First-principles data

[B3LYP-D4/C-PCM with no outer waters] Pt(SO4)2(H2O)2²⁻ ion in water solution, square planar, singlet, ligand bound by 2 sulfuryl O; ligand, in any protonation state: sulfate: r(O–H) for the most positive H = 0.973 Å, zero-point energy = 226.3 kJ/mol, coordination number of the Pt center = 4
[B3LYP-D4/C-PCM with no outer waters] aqueous [Pt(C3H2O4)(OH)(H2O)]⁻, square planar, singlet, ligand bound by 2 carboxyl O; ligand, in any protonation state: malonate: r(O–H) for the most positive H = 0.974 Å, zero-point energy = 244.9 kJ/mol, coordination number of the Pt center = 4
[B3LYP-D4/C-PCM with no outer waters] [Sn(H2PO4)2(H2O)] in aqueous solution, distorted trigonal pyramidal, singlet, ligand bound by 2 phosphoryl O, protonated at phosphoryl O ×4; ligand, in any protonation state: phosphate: r(O–H) for the most positive H = 0.974 Å, zero-point energy = 269.3 kJ/mol, coordination number of the Sn center = 3
[B3LYP-D4/C-PCM with no outer waters] [VO(C4H4O6)(H2O)3] in aqueous solution, distorted octahedral, doublet, ligand bound by 1 alcohol O and 1 carboxyl O, protonated at alcohol O and carboxyl O; ligand, in any protonation state: L-tartrate: r(O–H) for the most positive H = 0.971 Å, zero-point energy = 449.1 kJ/mol, coordination number of the V center = 6
[B3LYP-D4/C-PCM with no outer waters] [Mg(C2H3O2)(OH)(H2O)4] in aqueous solution, octahedral, singlet, ligand bound by 1 carboxyl O; ligand, in any protonation state: acetate: r(O–H) for the most positive H = 0.970 Å, zero-point energy = 419.8 kJ/mol, coordination number of the Mg center = 6